Computed values

1. ScCu6O8 (Fm-3m), neutral Cu vacancy, 30-atom cell: PBEsol+DMFT largest screened d-shell local moment in the paramagnetic phase 0.551 Bohr magnetons, max. instantaneous d moment 0.902 Bohr magnetons
2. ZrMnGe (Pnma), (0 1 0) facet, 3.7 Å film: PBEsol+DMFT largest screened d-shell local moment in the paramagnetic phase 3.364 Bohr magnetons, max. instantaneous d moment 3.547 Bohr magnetons
3. Mn₃Ir₃Co₃PbSi₂ (Imm2): PBEsol+DMFT largest screened d-shell local moment in the paramagnetic phase 3.414 Bohr magnetons, max. instantaneous d moment 3.593 Bohr magnetons
4. RhCo₃ (P6₃/mmc), Fe_Co, 1 in 18: PBEsol+DMFT largest screened d-shell local moment in the paramagnetic phase 1.796 Bohr magnetons, max. instantaneous d moment 2.412 Bohr magnetons
5. Tl2MnSiSe4 (I-42m), neutral Tl-on-Si antisite, 32-atom cell: PBEsol+DMFT (remark: not the ground state) largest screened d-shell local moment in the paramagnetic phase 4.718 Bohr magnetons, max. instantaneous d moment 4.750 Bohr magnetons
6. antifluorite magnesium germanide, Ru_Mg, 1 in 32: PBEsol+DMFT largest screened d-shell local moment in the paramagnetic phase 0.952 Bohr magnetons, max. instantaneous d moment 1.657 Bohr magnetons
7. LaRhNiP₂ (P4/nmm): PBEsol+DMFT largest screened d-shell local moment in the paramagnetic phase 0.120 Bohr magnetons, max. instantaneous d moment 1.231 Bohr magnetons, mass enhancement factor 1.136
8. TaCo (P6₃/mmc): PBEsol+DMFT largest screened d-shell local moment in the paramagnetic phase 0.173 Bohr magnetons, max. instantaneous d moment 1.469 Bohr magnetons, mass enhancement factor 1.198